DFT results

Compound; Space group; Functional; Result
InTi₂ZrB; P4/mmm, tetragonal; r2SCAN; "interband ε2 (0.5 eV) 36; interband ε2 (0.75 eV) 19; interband ε2 (1 eV) 12; interband ε2 (1.25 eV) 12; interband ε2 (1.5 eV) 19; interband ε2 (2 eV) 23"
NiBiSe; P3m1, trigonal; r2SCAN+rVV10; "interband ε2 (3 eV) 11; interband ε2 (5 eV) 5.5"
Zr₂Ba₃S₆; R3̄c, rhombohedral; r2SCAN+rVV10; "interband ε2 (0.5 eV) 24; interband ε2 (0.75 eV) 8.1; interband ε2 (1 eV) 3.3; interband ε2 (1.25 eV) 1.4; interband ε2 (1.5 eV) 0.76; interband ε2 (2 eV) 0.58"
BaSrPt2Ga2; P-3m1; r2SCAN; "interband ε2 (3 eV) 5.3; interband ε2 (5 eV) 3.8"
Al₅PtPdCa; Imm2, orthorhombic; r2SCAN; "interband ε2 (3 eV) 13; interband ε2 (5 eV) 5.9"
ZnScLa₄; P4/mmm, tetragonal; r2SCAN; "interband ε2 (3 eV) 9.2; interband ε2 (5 eV) 4.0"
SnNiMg₁₄; P6̄m2, hexagonal; r2SCAN; "interband ε2 (0.5 eV) 149; interband ε2 (0.75 eV) 87; interband ε2 (1 eV) 65; interband ε2 (1.25 eV) 54; interband ε2 (1.5 eV) 44; interband ε2 (2 eV) 21"
Ga₂Ni₂YLa; P3̄m1, trigonal; r2SCAN; "interband ε2 (3 eV) 9.6; interband ε2 (5 eV) 5.9"
Cu₂NiMn; P4/mmm, tetragonal; r2SCAN; "interband ε2 (0.5 eV) 13; interband ε2 (0.75 eV) 13; interband ε2 (1 eV) 27; interband ε2 (1.25 eV) 41; interband ε2 (1.5 eV) 34; interband ε2 (2 eV) 20"
RuNbTa₃; C2/m, monoclinic; r2SCAN; "interband ε2 (3 eV) 19; interband ε2 (5 eV) 15"
Ga₅Pt₂; C2/c, monoclinic; r2SCAN; "interband ε2 (0.5 eV) 53; interband ε2 (0.75 eV) 38; interband ε2 (1 eV) 35; interband ε2 (1.25 eV) 35; interband ε2 (1.5 eV) 37; interband ε2 (2 eV) 33"
Ni3Te4Se2; C2/m; r2SCAN; "interband ε2 (3 eV) 12; interband ε2 (5 eV) 4.7"
CuNiCa; Imma, orthorhombic; r2SCAN; "interband ε2 (0.5 eV) 51; interband ε2 (0.75 eV) 72; interband ε2 (1 eV) 56; interband ε2 (1.25 eV) 33; interband ε2 (1.5 eV) 25; interband ε2 (2 eV) 15"
Ni₅Mg₆; Immm, orthorhombic; r2SCAN; "interband ε2 (0.5 eV) 102; interband ε2 (0.75 eV) 51; interband ε2 (1 eV) 35; interband ε2 (1.25 eV) 26; interband ε2 (1.5 eV) 18; interband ε2 (2 eV) 9.9"
AgSc₂Si₃; Fmmm, orthorhombic; r2SCAN; "interband ε2 (3 eV) 14; interband ε2 (5 eV) 8.8"
ordered In₀.₂₅Ga₀.₇₅; P6₃/mmc, hexagonal; r2SCAN; "interband ε2 (0.5 eV) 194; interband ε2 (0.75 eV) 156; interband ε2 (1 eV) 78; interband ε2 (1.25 eV) 45; interband ε2 (1.5 eV) 34; interband ε2 (2 eV) 13"